HSE06 on r2SCAN geometries gives Zr interstitial at the vacancy-type Frank partial in silicon (Si) (Fd-3m, No. 227) (Burgers vector 1/3⟨111⟩, line along ⟨110⟩, fault plane (111), core structure: 5/7 ring, with every atom fourfold, one defect per 15.4 Å of line) (remark: the same calculation in r2SCAN missed its lab check) a binding energy to the dislocation (positive = attractive) at a Fermi level 0.17 eV above the VBM of 1.55 eV and a binding energy to the dislocation (positive = attractive) at a Fermi level 0.92 eV above the VBM of 2.12 eV.

rev-vdW-DF2 predicts that the loss of one H atom from adsorbed CH3CH2CH2CH2 to the Rh(100) surface, leaving CH3CH2CH2CH* and H* (remark: this method missed its lab check) has an activation energy (Ea) relative to the adsorbed reactant state of 0.30 eV.

r2SCAN+rVV10 gives a shorted capacitor of polar (Pca21) Hf0.5Zr0.5O2 (111) between Pt(111) electrodes (6 cation planes thick, ordered alloy, fcc Pt strained to fit the film, abrupt single-domain model, polarization counted from cubic fluorite, with 1 O removed for each outermost cation at its top interface, polarized toward the top interface) (remark: not checked against measurements; an electrode reconstructed; the film became polar in the plane at an interface; an electrode reconstructed in the reference capacitor) a top-interface CBO shift from the stoichiometric-interface value of -1.21 eV.

rev-vdW-DF2 gives Ni(CH3N(CH2)CH2CH2N(CH3)CH3)(ads) on NiAl(100) with outermost Al layer (remark: this method missed its lab check) a ΔEf [Ni(s), CH4(g), NH3(g), H2(g) reference] of 3.32 eV.

optB88-vdW on rev-vdW-DF2 geometries gives an ordered monolayer of the thiol C6HF5S (R-SH → RS* + H*, R = pentafluorophenyl, H* on a surface anion) on uncoated GaN(10-10) substrate (coverage 3.04 molecules nm⁻², 1 per surface cell) (remark: not checked against measurements) a SAM formation energy per molecule vs the unfunctionalized surface and gas-phase precursor (negative if exothermic) of -3.36 eV.

r2SCAN gives an Y_Si center in zirconium disilicide (ZrSi2) (Cmcm, No. 63) (most favorable crystallographically distinct site) (remark: not checked against measurements) a heat of solution of yttrium (references: bulk Y and bulk Si) of 1.96 eV.

ωB97M-V/C-PCM//B3LYP-D4 predicts that Ti-O bond breaking by acid hydrolysis (H3O⁺, aqueous) in the Ti(OH)3-OTi(OH)3 cluster model of TiO2 (without additional explicit water molecules, etchant 1 mol L⁻¹, hydrolysis route) (remark: this method missed its lab check; the metal has fewer neighbors than in many solids, so may react far more easily than its film; the metal may hold too few waters; with so few waters the barrier may be far off; ωB97M-V's barriers on metals are below measured ones; forms with a further bridge, which can be much lower, were left out) has a free energy of activation ΔG_act (25 °C, max. rise from reactants or any prior minimum) of 68.9 kJ mol⁻¹ and a log₁₀(k_TST/s⁻¹) per bond (25 °C, [etchant] = 1 M) of 0.7.

r2SCAN+rVV10//rev-vdW-DF2 predicts that the reaction Ir(CH2CHCHCH2)(Cp)* → Ir(CH2CHCHCH2)* + (Cp)* on Ir(111) precovered with 5.6 CO per nm² (1.61 nm² cell) (remark: the same calculation in rev-vdW-DF2 missed its lab check on clean surfaces' barriers; any barrier to entering the layer is left out; the saddle is mainly another motion than the bond's breaking) has an apparent activation energy relative to the gas-phase reactant of -0.53 eV.

r2SCAN gives crystalline InGaZnO4 (R3m) at a substitutional Mn doping level of 1.4×10²¹/cm³ (Ga-site fraction 11.1%) (crystal with separate Ga and Zn layers, neutral dopants in a periodic supercell, undoped r2SCAN lattice parameters, without SOC) (remark: not checked against measurements) a total magnetic moment per dopant of 4 μ_B, a spin magnetic moment at the Mn site of 3.66 μ_B and a magnetic moment on the ligands of Mn of 0.09 μ_B.

HSE06-D3(BJ)//r2SCAN+rVV10 gives the reaction O-H* + Si2Cl6 → O-Si(SiCl3)Cl2* + HCl (first ligand exchange; SiCl3 = trichlorosilyl) on OH/NH-terminated β-Si3N4(0001) (6.0 and 6.0 nm⁻², respectively) (1.50 nm² surface cell) (remark: not checked against measurements; a more strongly bound state lies off this path; the gas binds more strongly elsewhere, from where a barrier would be higher) an energy of adsorption of the unreacted species (exothermic taken as negative) of -0.53 eV.

r2SCAN+rVV10 gives a gain peak (mostly the antisymmetric deformation of CH3 bonded to N; the higher in wavenumber of 2 such) in the infrared difference spectrum (after less before, reacting groups only, field normal to the surface, 20 cm-1 line width) of the step Ge-H* + Hf(NMe2)4 → Ge-Hf(NMe2)3* + HNMe2 on Ge(111), with one H on each top Ge atom (1.2 nm² cell) (remark: not checked against measurements; the product may have lower forms) an IR intensity gain per cell, expressed as a single line of equal peak height of 7.5 km/mol.

HSE06 ΔSCF on r2SCAN geometries gives the Hf_La–Si_La pair in hexagonal lanthana (P-3m1, No. 164) (charge +2, atom: Si with 4 O at 1.63 to 1.68 Å, part of the defect) (remark: such values missed their lab check; the frozen core may make Si's shifts 10 to 20% too large) a Si 2p core-level shift with respect to Si_La in the +1 charge state of 0.05 eV.

PBE0-D3(BJ)/SMD//B3LYP-D4 predicts that the aqueous cleavage of the Si-O bond of Si(CH3)2(OH)-OH (a cluster model of a low-k organosilicate) by water (3 further explicit waters, in pure water, associative path) (remark: this method missed its lab check) has a ΔG(separated reactants → product complex) at 25 °C of 8.4 kJ mol⁻¹.

TASK on r2SCAN geometries gives InGaZnO4 (R3m) with P on 11.1% of the Ga sites (1.4×10²¹ cm⁻³) (crystal with Ga and Zn in separate layers, periodic array of neutral dopants, at the undoped r2SCAN lattice, site symmetry m, no spin-orbit coupling) (remark: not checked against measurements; another form is close in energy, and other methods may prefer it) a scattering potential of the dopant for conduction electrons (product of cell volume and r.m.s. matrix element, wave vector change 0.73 Å⁻¹, 1.51 eV from the band edge) of 11 eV Å³.

binary-encounter-Bethe (BEB) theory on G0W0 levels//ωB97X-D3(BJ) gives gaseous SnF4(OMe2) (name: (dimethyl ether)tetrafluorotin) (remark: this method missed its lab check) a total electron-impact ionization cross section at the peak of 14.8 Å².

rev-vdW-DF2//r2SCAN+rVV10 gives the reaction BaCl* + F* → Ba vacancy + BaFCl(g) at a top Ba atom (originally bonded to 7 F) on BaF2 (111) (surface unit cell of 1.48 nm²) (remark: not checked against measurements) an energy to desorb the etch product of 5.52 eV.

HSE06 on r2SCAN geometries gives 4H-SiC:Se (P63mc, [Se] = 1.3×10²¹ cm⁻³, 2.78% of C sites) (periodic array of neutral dopants, hexagonal site beside 4 Si, at the undoped r2SCAN lattice, site symmetry m, no SOC) (remark: not checked against measurements; another form is close in energy, and other methods may prefer it) a shift of the lowest VBM sublevel (doped − undoped) of -0.027 eV, a spectral weight of the lowest sublevel of the split valence band edge of 48 %, a shift caused by doping in the second lowest of the levels split from the top of the valence band of 0.044 eV and a spectral weight w of the second-lowest-lying state split from the VB edge of 43 %.

r2SCAN+rVV10 gives the band of the C-H stretch of CH3 bonded to N (the 2nd highest in wavenumber of 7 such; 2 modes per cell) at the reacting site after the step Ta(NMe2)5 → Ta(NMe2)4* + NMe2* on bare Ru(0001) surface (1.0 nm² supercell) (remark: such values missed their lab check in r2SCAN+rVV10; the product may have lower forms) an intensity-weighted mean harmonic frequency of 3111 cm-1, a 0→1 transition wavenumber (Morse oscillator estimate) of 2984 cm-1 and a harmonic frequency ω of the deuterated analog (D for H) of 2296 cm-1.

r2SCAN predicts that an O atom (bonded to 1 In and 2 Ga; 3.15 Å from the defect) at an O vacancy holding one H (charge -1; as H on metal; the missing O was bonded to 2 Ga; nearest metals Ga at 1.9 Å, Ga at 2.3 Å, Zn at 2.6 Å, Ga at 2.9 Å and Zn at 3.0 Å) in amorphous oxide with a metal composition of In:Ga:Zn = 1:4:1 (remark: such values missed their lab check; a learned potential made the glass; metals trap two of the electrons, and in HSE06 such forms are almost never as stable as charge +1) has a C_Q(¹⁷O) of 5.20 MHz and a quadrupolar asymmetry parameter ηQ of 0.71.

LAK on r2SCAN geometries gives an O atom (bonded to 3 In and 1 Zn; 3.77 Å from the defect) at interstitial H (charge -1; as a hydroxyl; nearest metals Zn at 2.5 Å, Zn at 2.6 Å, Zn at 2.6 Å, Zn at 2.6 Å and In at 2.7 Å) in amorphous oxide with a metal composition of In:Ga:Zn = 1:1:2 (remark: such values missed their lab check; a learned potential made the glass; it may ionize in a larger cell; metals trap two of the electrons, and in HSE06 such forms are almost never as stable as charge +1; includes a lasting rearrangement of the glass) a C_Q(¹⁷O) of 1.69 MHz.

HSE06-D3(BJ) on r2SCAN+rVV10 geometries predicts that the AbC CaB stacking of parallel MgCl2 on HfS2 (atomic planes listed from the bottom, A/B/C for anions, layers strained to share one in-plane unit cell) (remark: not checked against measurements) has an electrostatic potential step Δφ across the slab (vacuum above minus below) of 65.3 mV.

r2SCAN gives Br trapped at a vacancy of Ru in RuSi (Pm-3m) (Br next to 8 Si and 4 Ru, including the vacancy's formation, Br taken from HBr with release of H2, removed Ru referred to the pure element) (remark: not checked against measurements) a solution energy E_sol excluding zero-point energy of 8.47 eV and a dissolution energy including zero-point vibrational energy of 8.47 eV.

RPBE//r2SCAN+rVV10 gives hydroxylated, reconstructed tetragonal SrTiO3(001) with a SrO termination, twofold Sr-bridging OH and lattice OH, after adsorbing 0.8 HCl per nm² (surface unit cell of 1.21 nm²) (remark: a rebuilt layer, which a real surface needn't reach) a surface-modification-induced change in vacuum level relative to the electrostatic potential at the slab center of 0.52 eV.

DD-RSH-CAM predicts that a Mn_i center in PZT 50/50 (Pb2ZrTiO6) (R3m, No. 160) (remark: a lower state may be missing; this method missed its lab check on levels) has a no-phonon line energy for hole trapping by the defect in charge state +2 of 2.41 eV, a relaxation energy for hole capture in charge state +2 of 1.62 eV, a mean phonon energy of the q → q + 1 hole-capture transition with q = +2 of 57 meV, a Huang–Rhys factor (lower bound) for hole capture in the +2 charge state of 28.3 and a classical hole capture barrier from the configuration coordinate diagram (initial charge +2) of 0.10 eV.

RPBE-D3(0) on r2SCAN+rVV10 geometries predicts that an isolated N atom on unsupported graphene containing an SW(55-77) defect (remark: r2SCAN+rVV10 missed the one such barrier measured; bonds of the sheet break open; only between two bound sites, not for getting free; leaving the opening costs more; partly strain, at r2SCAN+rVV10's lattice constant) has a barrier to pass through the sheet from its deepest site of 2.04 eV.

r2SCAN predicts that diffusion of Ti along the Σ9 (221)[1-10] symmetric tilt grain boundary of fcc Al (remark: this method missed its lab check) has an energy of substitutional Ti above the most favourable Ti configuration there of 0.00 eV, an energy difference between the substitutional Ti–vacancy pair on Al sites and the most stable state of Ti there of 0.33 eV and an interstitial or interstitialcy Ti defect energy, with the most stable Ti state there as zero of 0.75 eV.

CCSD(T)//ωB97X-D3(BJ) gives the vapor-phase ligand metathesis of Ta(CH3)2F3 with Al(CH3)3 giving Ta(CH3)3F2 and Al(CH3)2F (remark: not checked against measurements) a molar reaction enthalpy ΔrH at T = 298 K of -19.1 kJ mol⁻¹.

r2SCAN+rVV10 gives a Si dangling bond (backed by three O) near the interface of SiO2 on Si0.75Ge0.25(001) strained to Si (3.6 Å into the amorphous SiO2 from interface 2, total charge 0, reaction: Si-H + NH3 → Si-NH2 + H2) (remark: one path at one site in one model; the products have a lower arrangement; not checked against measurements) an EFS relative to isolated neutral passivated site + NH3(g) of -0.54 eV.

CCSD(T)//ωB97X-D3(BJ) gives the reaction TaCl3Br2(g) → TaCl3Br(g) + Br(g) (remark: not checked against measurements) a BDE at 0 K of 2.89 eV.

LAK on r2SCAN geometries gives an O atom (bonded to 2 In and 2 Ga at 1.88 to 2.29 Å) in amorphous oxide with a metal composition of In:Ga:Zn = 2:3:1 (defect-free, melt-quenched sample 5) (remark: such values missed their lab check; a learned potential made the glass) a C_Q(¹⁷O) of -2.51 MHz.

HISS + one-dimensional multiphonon theory with HSE06 coupling gives C on Si's site next to interstitial H in alpha-quartz SiO2 (P3221) (net spin 0 μB at charge +1 and 1 μB at charge 0, in a metastable form at charge 0) (remark: one charge is never the lowest (negative U); one vibration describes it poorly; depends on where the coupling is taken; such values missed their lab check badly, and real capture can be far faster) a direct nonradiative multiphonon hole capture cross section at T = 300 K, initial charge state 0 of 4.9e-24 cm².

r2SCAN gives an O atom (bonded to 2 Ga and 1 Zn; 1.91 Å from the defect) at interstitial H (charge -1; as a hydroxyl; nearest metals Zn at 2.3 Å, Zn at 2.4 Å, Ga at 2.6 Å, Zn at 2.8 Å and Ga at 3.1 Å) in amorphous oxide with a metal composition of In:Ga:Zn = 1:2:1 (remark: such values missed their lab check; a learned potential made the glass; metals trap two of the electrons, and in HSE06 such forms are almost never as stable as charge +1) a C_Q(¹⁷O) of -3.97 MHz and a quadrupolar asymmetry parameter ηQ of 0.73.